Computed values

Ti2Nb3Al4 (C2/m) was studied in r²SCAN, where its real part of the dielectric constant at a wavelength of 633 nm equals 0.05 and its dielectric loss factor ε″ at 633 nm wavelength equals 23. Within r²SCAN, BaMgGaGe2 (I-4m2) is found to have a real part of the dielectric constant at a wavelength of 633 nm of 13 and a dielectric loss factor ε″ at 633 nm wavelength of 18. Within r²SCAN, Nb4C2PS (P-6m2) is found to have a real part of the dielectric constant at a wavelength of 633 nm of -3.7 and a dielectric loss factor ε″ at 633 nm wavelength of 14. Within r²SCAN, La6AlSi2 (Immm) is found to have a real part of the dielectric constant at a wavelength of 633 nm of -2.3 and a dielectric loss factor ε″ at 633 nm wavelength of 22. Within r²SCAN, Mg3Al8 (C2/m) is found to have a real part of the dielectric constant at a wavelength of 633 nm of -44 and a dielectric loss factor ε″ at 633 nm wavelength of 33. Ca4Pd2Ag5 (P2/m) was studied in r²SCAN, where its real part of the dielectric constant at a wavelength of 633 nm equals -7.4 and its dielectric loss factor ε″ at 633 nm wavelength equals 11. SmIr2Si2 (P4/nmm) was studied in r²SCAN, where its real part of the dielectric constant at a wavelength of 633 nm equals -1.7 and its dielectric loss factor ε″ at 633 nm wavelength equals 16. La2RhPd3Si4 (P-4m2) was studied in r²SCAN, where its real part of the dielectric constant at a wavelength of 633 nm equals -2.4 and its dielectric loss factor ε″ at 633 nm wavelength equals 15. lautite (CuAsS) was studied in r²SCAN, where its real part of the dielectric constant at a wavelength of 633 nm equals 13 and its dielectric loss factor ε″ at 633 nm wavelength equals 6.8. SrPtSnGe2 (I4mm) was studied in r²SCAN, where its real part of the dielectric constant at a wavelength of 633 nm equals 0.91 and its dielectric loss factor ε″ at 633 nm wavelength equals 15. Ba2Rh2Sn2N (C2/m) was studied in r²SCAN, where its real part of the dielectric constant at a wavelength of 633 nm equals -0.02 and its dielectric loss factor ε″ at 633 nm wavelength equals 12. Within r2SCAN+rVV10, La8SnBi3Te4 (R-3m) is found to have a real part of the dielectric constant at a wavelength of 633 nm of 8.7 and a dielectric loss factor ε″ at 633 nm wavelength of 7.7. Within r²SCAN, Y2Pt2Ge (C2/c) is found to have a real part of the dielectric constant at a wavelength of 633 nm of 1.4 and a dielectric loss factor ε″ at 633 nm wavelength of 16. Within r²SCAN, Y2TiMnSi2 (P-4m2) is found to have a real part of the dielectric constant at a wavelength of 633 nm of 5.7 and a dielectric loss factor ε″ at 633 nm wavelength of 16. Mg5Ag3 (I4/mcm) was studied in r²SCAN, where its real part of the dielectric constant at a wavelength of 633 nm equals -31 and its dielectric loss factor ε″ at 633 nm wavelength equals 18. Within r²SCAN, UCuGa (P63/mmc) is found to have a real part of the dielectric constant at a wavelength of 633 nm of 4.7 and a dielectric loss factor ε″ at 633 nm wavelength of 25. Sc6Mg2O (Fm-3m) was studied in r²SCAN, where its real part of the dielectric constant at a wavelength of 633 nm equals -7.4 and its dielectric loss factor ε″ at 633 nm wavelength equals 13. Within r²SCAN, Hf2Al3 (Fdd2) is found to have a real part of the dielectric constant at a wavelength of 633 nm of 4.2 and a dielectric loss factor ε″ at 633 nm wavelength of 23. Within r²SCAN, Y5Ru2In2 (Cmce) is found to have a real part of the dielectric constant at a wavelength of 633 nm of -5.5 and a dielectric loss factor ε″ at 633 nm wavelength of 17. YAu4Ge2 (Cmmm) was studied in r²SCAN, where its real part of the dielectric constant at a wavelength of 633 nm equals -4.3 and its dielectric loss factor ε″ at 633 nm wavelength equals 17. Heusler Cu2TiIn was studied in r²SCAN, where its real part of the dielectric constant at a wavelength of 633 nm equals 2.6 and its dielectric loss factor ε″ at 633 nm wavelength equals 12. Within r²SCAN, MnCo4In (F-43m) is found to have a real part of the dielectric constant at a wavelength of 633 nm of -7.6 and a dielectric loss factor ε″ at 633 nm wavelength of 17. Within r2SCAN+rVV10, YGaTe2 (R-3m) is found to have a real part of the dielectric constant at a wavelength of 633 nm of 18 and a dielectric loss factor ε″ at 633 nm wavelength of 2.7. NbSi (Cmcm) was studied in r²SCAN, where its real part of the dielectric constant at a wavelength of 633 nm equals 5.6 and its dielectric loss factor ε″ at 633 nm wavelength equals 20.